{"formula": "Ag3Ga2O6", "sg": "C2/m", "xc": "r²SCAN", "average volume per atom [Å3/atom]": 12.4}
{"formula": "YTh5 intermetallic", "sg": "P-3m1, #164", "xc": "r²SCAN", "mass per unit volume [g/cc]": 10.70, "ΔE vs. competing phases [meV atom⁻¹]": 7, "cohesive energy [eV/atom]": 5.63, "DOS at EF [per eV per atom]": 1.19}
{"formula": "PbBi6O4(PO4)4", "sg": "P-1", "case": "(001) surface, against: InP", "xc": "band alignment (HSE06, as a correction to r2SCAN)", "remark": "about 0.9 eV more on a face of like energy", "ΔEc relative to InP (HSE06) [eV]": 1.64}
{"formula": "Ba13Ta16O48 (barium tantalum oxide)", "sg": "Fm-3m, #225", "case": "(100)-oriented surface", "xc": "r²SCAN", "surface energy σ [J m-2]": 1.18}
{"formula": "Be13C5N2", "sg": "Amm2, #38", "xc": "r²SCAN", "average volume per atom [Å3/atom]": 7.0}
{"formula": "Gd2Mo3O12", "sg": "Ia-3d", "xc": "r²SCAN", "shear modulus μ [GPa]": 15, "tensile modulus [GPa]": 39}
{"formula": "Pd2IrAsTe2", "sg": "Pnma, #62", "xc": "r²SCAN", "formation energy from the elements [eV/atom]": -0.29}
{"formula": "CaSnF6", "sg": "R-3", "xc": "HSE06", "computed energy band gap [eV]": 7.88}
{"formula": "Sr2Be3Al2O8 (strontium beryllium aluminum oxide)", "sg": "Pmn2_1, #31", "xc": "r²SCAN", "average volume per atom [Å3/atom]": 11.0}
{"formula": "Mg2CdS3 (magnesium cadmium sulfide)", "sg": "Cmc2_1, #36", "xc": "r²SCAN", "net magnetic moment μ [μB/atom]": 0.00}
{"formula": "cesium arsenide", "sg": "P6_3cm, #185", "case": "(11-21)-oriented surface", "xc": "r2SCAN+rVV10", "remark": "may be polar", "surface energy σ [J m-2]": 0.26}
{"formula": "BaNi2P4 (barium nickel phosphide)", "sg": "Cccm, #66", "case": "(013)-oriented surface, spin polarisation off", "xc": "PBEsol", "surface energy σ [J m-2]": 0.80}
{"formula": "CaAg4PbBi2Cr16O56", "sg": "I4", "xc": "r²SCAN", "net magnetic moment μ [μB/atom]": 0.00}
{"formula": "CdSiN2", "sg": "Pna2_1, #33", "xc": "QSGW with the vertex", "QP energy gap at the vertex-corrected QSGW level [eV]": 3.47, "vertex-corrected QSGW direct band gap [eV]": 4.06}
{"formula": "TiMnNi4Cu3Al5", "sg": "R3m, #160", "case": "(11-20)-oriented surface", "xc": "RPBE", "RPBE molecular adsorption energy of NH3 [eV]": -1.02}
{"formula": "Cu4NiGa3Te8 (copper nickel gallium telluride)", "sg": "P-4, #81", "xc": "r²SCAN", "mass per unit volume [g/cc]": 6.03, "ΔE vs. competing phases [meV atom⁻¹]": 26, "cohesive energy [eV/atom]": 3.21, "DOS at EF [per eV per atom]": 0.15}
{"formula": "Ag2Hg2SiSe2S3", "sg": "C2, #5", "xc": "r²SCAN", "hydrogenic donor binding energy [meV]": 6.1, "aB* of a hydrogen-like donor [Å]": 64.0, "total (electronic + ionic) dielectric constant ε0 for screening of a point charge": 18.5}
{"formula": "Sr29La2O32 (strontium lanthanum oxide)", "sg": "I4/mmm, #139", "xc": "HSE06", "computed energy band gap [eV]": 4.57}
{"formula": "hexagonal Laves phase Mn2Co3Ge", "case": "(20-23)-oriented surface", "xc": "r²SCAN", "surface energy σ [J m-2]": 1.99}
{"formula": "Ba5BeTa24O66 (barium beryllium tantalum oxide)", "sg": "C2, #5", "xc": "r²SCAN", "mass per unit volume [g/cc]": 7.90, "ΔE vs. competing phases [meV atom⁻¹]": 31, "cohesive energy [eV/atom]": 7.23}
{"formula": "Pd5Be4P (palladium beryllium phosphide)", "sg": "Cmmm, #65", "xc": "r²SCAN", "net magnetic moment μ [μB/atom]": 0.00}
{"formula": "NaTcO4", "sg": "Cmcm", "xc": "r²SCAN", "net magnetic moment μ [μB/atom]": 0.00}
{"formula": "chalcopyrite silver gallium telluride", "lab value": "band gap = 1.32 eV (chalcopyrite, 300 K)", "xc": "r2SCAN+rVV10", "computed energy band gap [eV]": 0.78}
{"formula": "SrBeSi (strontium beryllium silicide)", "sg": "P6_3/mmc, #194", "case": "(0001)-oriented surface", "xc": "r²SCAN", "surface energy σ [J m-2]": 1.18}
{"formula": "V3Rh2B4 (vanadium rhodium boride)", "sg": "Immm, #71", "xc": "r²SCAN", "shear modulus μ [GPa]": 148, "tensile modulus [GPa]": 374}
{"formula": "Sb(SeO3)F3", "sg": "P-1, #2", "xc": "vdW-DF-cx", "formation energy from the elements [eV/atom]": -1.54}
{"formula": "ringwoodite (magnesium orthosilicate)", "lab value": "Mg2SiO4 (forsterite, Pnma): band gap = 8.4 eV (single crystal)", "xc": "DD-RSH-CAM", "computed energy band gap [eV]": 9.22}
{"formula": "Sr2TiGeO6", "sg": "Fm-3m", "xc": "r²SCAN", "shear modulus μ [GPa]": 127, "tensile modulus [GPa]": 312}
{"formula": "BiCuSc2Mo6O24", "sg": "P21", "xc": "HSE06", "computed smallest valence-to-conduction band separation at the same k-point [eV]": 2.31}
{"formula": "CsLa2CuTeSe3", "sg": "Cmcm, #63", "xc": "r2SCAN+rVV10", "net magnetic moment μ [μB/atom]": 0.00}
{"formula": "GdHg11PSe4S7", "sg": "Pc", "xc": "r2SCAN+rVV10", "remark": "the magnetic order is undecided", "highest magnetic moment on any atom [μ_B]": 6.97, "μ_0M_s [T]": 0.00, "energy of the lowest non-ferromagnetic order relative to the ferromagnetic state [meV per magnetic atom]": 0.0}
{"formula": "Ho2NiSn6 intermetallic", "sg": "Cmmm, #65", "xc": "r²SCAN", "average volume per atom [Å3/atom]": 23.9}